We ran PET-MAD-S 1.6 (machine-learned potential) on ordered Sn₀.₂₅Si₀.₂₅Ge₀.₅ (Fmm2) and found that its energy of formation is 0.17 eV per atom.

When Ta₂NbW₅C₂N₆ (I4mm) is calculated with revTPSS (remark: doubtful: it includes the strain energy of another functional's geometry), the energy of formation is -0.31 eV per atom.

When CdHgZnTe₃ (P3m1) is calculated with MACE-MPA-0 (machine-learned potential), the energy of formation is -0.37 eV per atom.

We ran PBE on Ti₃Nb₃Al₂C₄ (P3m1) (remark: doubtful: it includes the strain energy of another functional's geometry) and found that its energy of formation is -0.74 eV per atom.

We ran PBE on Zr₃GeO₈ (I4̄2m) and found that its energy of formation is -3.00 eV per atom.

We ran PBEsol on ordered Si₀.₅Ge₀.₂₅Sn₀.₂₅ (R3m) (remark: doubtful: it includes the strain energy of another functional's geometry) and found that its energy of formation is 0.12 eV per atom.

When ordered Si₀.₅Ge₀.₅O₂ (P2₁/c) is calculated with LDA (remark: doubtful: it includes the strain energy of another functional's geometry), the energy of formation is -2.56 eV per atom.

We ran PET-MAD-S 1.6+D3(BJ) (machine-learned potential) on a sheet of Bi3SbTe6 (Cm) (1 layer) and found that its energy of formation is -0.19 eV per atom.

When ordered Mo₀.₇₅W₀.₂₅Si₂ (Immm) is calculated with PBE, the energy of formation is -0.45 eV per atom.

When TiMoSi₂ (P6̄m2) is calculated with PET-OMat-S (machine-learned potential), the energy of formation is -0.37 eV per atom.

We ran PBE on Fe₃Co₂Pt (P4/mmm) and found that its energy of formation is -0.09 eV per atom.

We ran r2SCAN on a two-dimensional crystal of In₂Sb₂TeSe₅ (remark: doubtful: it includes the strain energy of another functional's geometry) and found that its energy of formation is -0.39 eV per atom.

We ran PBEsol on AgPtAu (C2/c) and found that its energy of formation is 0.01 eV per atom.

We ran LDA on Ti3Cr2N5 (C2/m) (remark: doubtful: it includes the strain energy of another functional's geometry) and found that its energy of formation is -1.85 eV per atom.

When GeSiN₂O (Cc) is calculated with SevenNet-l3i5 (machine-learned potential), the energy of formation is -1.11 eV per atom.

When WMoIrCu₅ (Amm2) is calculated with LDA (remark: doubtful: it includes the strain energy of another functional's geometry), the energy of formation is 0.25 eV per atom.